Compound	Symmetry	System	Method	Remark	Result
indium(III) phosphide (InP)	-	C incorporated on the P sublattice complexed with a vacancy on the P sublattice, charge 0, C1 symmetry, local vibrational mode: the 3rd highest of 3, mainly a stretch of In-C	r2SCAN meta-GGA	-	¹²C→¹³C isotope shift of the harmonic frequency for the defect's C atom -17.8 cm^-1
HfO2	Pca21	vacancy of Hf next to interstitial H, charge -1, C1 symmetry, local vibrational mode: the 2nd highest of 3, a bend or wag of H across its bond to O	r2SCAN meta-GGA	-	harmonic wavenumber shift Δν for ¹⁸O-for-¹⁶O substitution at one oxygen atom 0.98 Å from the defect's hydrogen -3.7 cm^-1
diamond-cubic Ge	Fd-3m	C on Ge's site next to interstitial O, at the measured lattice, charge 0, Cs symmetry, local vibrational mode: the highest of 5, an asymmetric Ge-O-Ge stretch	r2SCAN meta-GGA	-	change in harmonic vibrational frequency upon ¹⁸O labeling of the ¹⁶O atom of the defect -44.6 cm^-1
4H-SiC	P63mc	Mg on Si's site next to a vacancy of C, 4H polytype, charge 0, Cs symmetry, local vibrational mode: the 3rd highest of 3, mostly of atoms other than the defect's Mg, in a phonon gap	r2SCAN meta-GGA	its lab check passed, but had no case like this	change in harmonic vibrational wavenumber when magnesium-26 replaces magnesium-24 in the defect center -0.7 cm^-1; harmonic LVM isotope shift, ¹³C substituted for ¹²C at one nearby C -12.8 cm^-1
gallium(III) nitride (GaN)	-	B incorporated on the Ga sublattice complexed with a N self-interstitial, charge +2, Cs symmetry, local vibrational mode: the 11th highest of 11, in a phonon gap	r2SCAN meta-GGA	its lab check passed, but had no case like this	isotopic shift in harmonic frequency on replacing the defect's ¹⁴N with ¹⁵N -2.7 cm^-1; Δω_harm (¹¹B→¹⁰B at defect B) 1.7 cm^-1
monoclinic gallia	-	Li incorporated on the Ga sublattice complexed with S incorporated on the O sublattice, charge +2, at a 6-fold site of Ga and a 4-fold site of O, C1 but nearly Cs symmetry, local vibrational mode: the highest of 2	r2SCAN meta-GGA	its lab check passed, but had no case like this	vibrational isotope shift Δν in the harmonic approximation with the defect's S changed from ³²S to ³⁴S -6.4 cm^-1
bromellite (beryllia)	-	B incorporated on the Be sublattice complexed with B incorporated on the Be sublattice, charge -1, C1 symmetry, local vibrational mode: the only one, shared by the defect's B and B	r2SCAN meta-GGA	its lab check passed, but had no case like this	Δω_harm (¹¹B → ¹⁰B, both defect B atoms) 53.3 cm^-1
zinc-blende AlAs	F-43m	C on As's site next to Te on As's site, charge 0, Cs symmetry, local vibrational mode: the 11th highest of 13 found about its light atoms, mostly of atoms other than the defect's C, in a phonon gap	r2SCAN meta-GGA	its lab check passed, but had no case like this; further local modes may be missing	¹²C→¹³C isotope shift of the harmonic frequency for the defect's C atom -1.1 cm^-1
C-type yttrium(III) oxide	-	Al incorporated on the Y sublattice complexed with Si incorporated on the Y sublattice, charge +1, C1 symmetry, local vibrational mode: the highest of 5, mainly a stretch of O-Si	r2SCAN meta-GGA	its lab check passed, but had no case like this	harmonic vibrational frequency shift on substituting ³⁰Si for the defect's ²⁸Si -12.2 cm^-1; harmonic wavenumber shift Δν for ¹⁸O-for-¹⁶O substitution at one oxygen atom 1.66 Å from the defect's silicon -19.3 cm^-1
HZO (HfZrO4)	No. 7	W incorporated on the Hf sublattice complexed with an O self-interstitial, polar orthorhombic phase, Hf and Zr in alternate (001) planes, charge +2, at a 3-fold site of O, C1 symmetry, local vibrational mode: the only one, mainly a stretch of O-O	r2SCAN meta-GGA	its lab check passed, but had no case like this	change in harmonic vibrational frequency upon ¹⁸O labeling of the ¹⁶O atom of the defect -21.6 cm^-1; ν_harm(¹⁸O) − ν_harm(¹⁶O) for substitution of one oxygen atom 1.44 Å from the O of the defect -30.1 cm^-1
alpha-quartz germanium oxide	-	vacancy on the Ge sublattice complexed with the H interstitial, charge 0, C1 symmetry, local vibrational mode: the 2nd highest of 4, mostly of atoms other than the defect's H and O, in a phonon gap	r2SCAN meta-GGA	its lab check passed, but had no case like this	harmonic wavenumber shift Δν for ¹⁸O-for-¹⁶O substitution at one oxygen atom 0.97 Å from the defect's hydrogen -34.0 cm^-1
gallium(III) arsenide (GaAs)	-	Si incorporated on the As sublattice complexed with Te incorporated on the As sublattice, charge 0, Cs symmetry, local vibrational mode: the 3rd highest of 3, mainly a stretch of Ga-Si	r2SCAN meta-GGA	-	harmonic vibrational frequency shift on substituting ³⁰Si for the defect's ²⁸Si -10.1 cm^-1